First-principles data

anatase titanium dioxide (I4₁/amd), Ni_Ti, overall spin moment 1 μB when the defect charge is -1, 2 μB when it is -2
functional: HSE06 hybrid DFT
remark: a lower electronic state was found; such values missed their lab check
relaxation energy (charge -1, from the geometry of charge -2): 1.24 eV
Huang Rhys factor (charge -1, from the geometry of charge -2): 21
effective phonon energy (charge -1, along the -1/-2 configuration coordinate): 55 meV
relaxation energy (charge -2, from the geometry of charge -1): 1.23 eV
Huang Rhys factor (charge -2, from the geometry of charge -1): 26
effective phonon energy (charge -2, along the -1/-2 configuration coordinate): 43 meV

gas-phase adduct of Mo(CH₂CHCHCH₂)₂ with SiH₂Cl₂ preceding oxidative addition to form Mo(CH₂CHCHCH₂)₂(SiH₂Cl)Cl, triplet electronic state
functional: PBE0-D3(BJ)//ωB97X-D3(BJ)
remark: not checked against measurements
enthalpy at 298 K relative to the separated reactants: -25.9 kJ/mol

vapor-phase ligand metathesis of RuHCl(CO)₃ with SiH₄ giving RuH₂(CO)₃ and SiH₃Cl
functional: transition-state theory with Eckart tunneling on PW6B95-D3(BJ)//ωB97X-D3(BJ)
remark: not checked against measurements; overstated, as the saddle lies below the reactants
log10 of the rate constant in cm³ molecule⁻¹ s⁻¹ (100 °C, high-pressure limit): -15.4
log10 of the rate constant in cm³ molecule⁻¹ s⁻¹ (200 °C, high-pressure limit): -15.1
log10 of the rate constant in cm³ molecule⁻¹ s⁻¹ (300 °C, high-pressure limit): -14.8
log10 of the rate constant in cm³ molecule⁻¹ s⁻¹ (400 °C, high-pressure limit): -14.6

Si on C's site near the interface of SiO2 on 4H-SiC(11-20), 0.5 Å into the 4H-SiC from interface 1, at a site bonded to 4 Si
functional: TASK
remark: one site in one model; a metastable level in HSE06; includes a wider rearrangement of the stack; involves a charge that breaks a bond of the interface's own; the same calculation in HSE06 missed its lab check
transition level above valence band of 4H-SiC (+1/0): 1.50 eV
transition level above valence band of 4H-SiC (0/-1): 1.93 eV
transition level above valence band of 4H-SiC (-1/-2): 2.67 eV

diamond (carbon), Al_C-Mg_C, charge 0, spin 1/2, about Cs symmetry, nucleus: C with 4 C at 1.51 to 1.55 Å, 1.51 Å from the atom with the most spin, mean of 2 alike
functional: r2SCAN on HSE06 geometries
net spin on the atom (in its Voronoi cell): 0.000 electrons

c-indium oxide, N_O-V_In, charge 0, spin 1, on the In site with 6 O at a mean 2.19 Å, about C1 symmetry, nucleus: In with 5 O at 2.09 to 2.18 Å, 3.47 Å from the atom with the most spin
functional: r2SCAN on HSE06 geometries
remark: the isotropic part lacks core polarization
isotropic ¹¹⁵In hyperfine coupling a: 16.1 MHz
axial ¹¹⁵In hyperfine coupling b (A∥ = a + 2b): 3.12 MHz

gaseous SnCl3(hfac), name: trichloro(hexafluoroacetylacetonato)tin
functional: binary-encounter-Bethe (BEB) theory on Hartree-Fock orbitals with an ωB97M-V threshold
remark: not checked against measurements
electron energy at the peak of the ionization cross section: 94 eV

cubic palladium (Fm3̄m), Iᵢ, HI/H₂ atmosphere at 1 bar per gas, in the absence of compound formation
functional: RPBE on rescaled r2SCAN geometries
remark: not checked against measurements; run without spin, though r2SCAN would give the crystal moments; the small cell strains the interstitial, raising its energy
log10 of the solubility in I atoms per host atom (100 °C): -61.8
log10 of the solubility in I atoms per host atom (400 °C): -36.4
log10 of the solubility in I atoms per host atom (800 °C): -24.4